Simulation summary

## O vacancy with added F near the interface of nitrided SiO2 on the polar faces of 4H-SiC, d = 0.9 Å into nitrided a-SiO$_2$, interface 1 (4H-SiC Si face, (0001))
r²SCAN results
remark: one site in one model; not checked against measurements
binding energy (positive if bound) relative to interstitial F 5.3 Å into the amorphous SiO2 (Fermi level at the VBM of 4H-SiC): 4.70 eV
binding energy (positive if bound) relative to interstitial F 5.3 Å into the amorphous SiO2 (Fermi level at mid-gap of 4H-SiC): 2.09 eV
binding energy (positive if bound) relative to interstitial F 5.3 Å into the amorphous SiO2 (Fermi level at the CBM of 4H-SiC): 0.49 eV